r²SCAN gives a (001) thin film of Ag4Zr (~14 Å thick ({110} of the parent cubic lattice)) a calculated electronic band gap of 0.00 eV.
As measured, undoped SnS2 (P-3m1) has a band gap of 2.17 eV. HSE06 gives Si replacing Sn (SiSn) in tin disulfide (Fd-3m, cubic) (12.5% Si substitution) a calculated max. energy gap near EF of 1.915 eV and a calculated energy gap between occupied and unoccupied states of 1.915 eV.